Computed values

According to DD-PBE0 on r2SCAN geometries, an extra Cu atom in phosphosilicate glass with one P to eight Si (charge +2, Fermi level at mid-gap, mean over cells' lowest sites) (remark: not checked against measurements; the glass is a bond-switching model) has a solution energy relative to an isolated Cu atom of -0.88 eV.

At the ωB97M(2) with measured sublimation enthalpies and rev-vdW-DF2's formation energy of the solid level, the reaction Pt(MeCp)(CH3)3(g) + SiH3N(CH3)2(g) → PtSi(s) + cyclo[C(CH2)CHCHCHCH](g) + CH3NCH2(g) + 3/2 C2H4(g) + 4 H2(g) (remark: the same calculation in ωB97M-V missed its lab check) shows a ΔH(298 K) of reaction of 1.35 eV.

At the transition-state theory on r2SCAN+rVV10 (no better than guessing on published processes) level, the initial uptake of methoxo(methyl)bis(methylcyclopentadienyl)hafnium with no inhibitor on amorphous WO3 with 4.1 OH per nm² (a model of tungsten's native oxide) versus amorphous SiO2 with 4.1 OH per nm² (precursor at 10 Pa) (remark: this method missed its lab check on sticking probabilities; first steps on ideal surfaces, not a film's selectivity; one patch of a glass that a learned potential made; the reference surface relaxed to a lower form; the slab has a lower form; this approach missed its lab check on selectivity; uptake on oxidised W may be too high) shows a lg of the uptake rate on surface-oxidised W relative to that on SiO2, at 150 °C of 0.1, a lg of the uptake rate on surface-oxidised W relative to that on SiO2, at 250 °C of 0.8 and a lg of the uptake rate on surface-oxidised W relative to that on SiO2, at 350 °C of 1.8.

At the HSE06 level, a substitutional Pt impurity (PtC) in cubic diamond (carbon) (charge +2) (remark: from a small supercell, whose images affect the defect strongly) shows a direction-independent on-site spring constant k of platinum of 48.7 eV/Å².

According to PBEsol, polar o-ZrO2 with 6.25% of the cations replaced by Cr and 1.56% of the O sites left vacant as compensation (stress-free, one quasi-random Zr30Cr2O63 cell) has a ⟨ε^S⟩, static relative permittivity of 25.8, an εa at fixed strain (static, long axis) of 22.1, a clamped static relative permittivity along b of 27.8 and a static relative permittivity εr along the polar c-axis at constant strain of 27.6.

At the RPBE level, a single Co adatom on Ni-substituted Ru(0001) (Ni in 1/4 of the top layer) (remark: not checked against measurements; the added element's arrangement is assumed) shows a minimum activation energy for surface diffusion by hopping of 0.427 eV.

According to r2SCAN, heavily doped Si (Fd-3m) with As substituting for 0.463% of the host atoms (2.3×10²⁰ cm⁻³) (periodic array of neutral dopants, at the undoped r2SCAN lattice) has a mean linear strain ε_lin if the fixed-cell constraint were released of -0.002 % and a linear lattice strain per unit dopant concentration of -0.09 Å3.

According to optB88-vdW//rev-vdW-DF2, hydrogen transfer to the surface (Si3H8* → SiH3SiHSiH3* + H*) on Si-terminated C54-TiSi2(111) with an initial Cl adatom density of 10.3 nm⁻² (1.36 nm² cell) (remark: the same calculation in rev-vdW-DF2 missed its lab check on clean surfaces' barriers; the surface itself rearranges; the layer rearranges into a lower form than its reference; an adsorbed state may be short-lived; the layer rearranges into a higher form than its reference, and a lower one may exist; the layer has a lower arrangement that the search missed; counts from the reactant's rearranged layer; the top may be too high, as its layer is in a higher form than the reactant's; may include a further rebuilding of the surface) has a reverse activation barrier from the separately adsorbed products of 1.96 eV.

At the r2SCAN level, a Ga atom (bonded to 4 O; to 5 O without the defect; 2.54 Å from the defect) at an O vacancy (charge 0; the missing O was bonded to 1 In, 2 Ga and 1 Zn; nearest metals Ga at 1.7 Å, Zn at 1.8 Å, In at 2.4 Å, Ga at 2.5 Å and Ga at 3.4 Å) in underdense amorphous InGaZnO4 of density 5.53 g/cm³ (remark: not checked against measurements; a learned potential made the glass; with the core hole its sign may differ) shows a ΔEB(Ga 1s, initial state) with respect to the pristine-film Ga average of -0.21 eV and an initial-state contribution to the Ga 1s binding energy shift, referenced to the same atom with no defect present of -0.13 eV.

At the PBEsol level, boron arsenide (BAs) (F-43m) (in shear on (111) along [11-2], other stresses relaxed) (remark: the same calculation in r2SCAN missed its lab check; another distortion may set in much earlier) shows a theoretical shear strength at the first true-stress peak of 18.5 GPa.

According to ωB97M(2)//PBE0-D3(BJ), the gas-phase reaction SiCl4 + HF → SiFCl3 + HCl (remark: not checked against measurements; the barrier from the reactants' complex may be much higher) has a one-step activation enthalpy at 298 K relative to the separated reactants of 127.7 kJ/mol.

At the DD-PBE0 on HSE06 geometries level, N replacing O (NO) in wurtzite zinc oxide (charge 0, spin 1/2, about Cs symmetry, nucleus: O with 4 Zn at 1.97 to 1.99 Å, 3.21 Å from the atom with the most spin, mean of 4 alike) (remark: its structure isn't quite that of the measured centre) shows an a_iso(¹⁷O) of -2.37 MHz, an anisotropic ¹⁷O hyperfine coupling constant b (A∥ = a + 2b) of -2.62 MHz, an eQV_zz/h at the ¹⁷O nucleus of 0.16 MHz and a spin-up minus spin-down electron count in the atom's Voronoi cell of 0.013 electrons.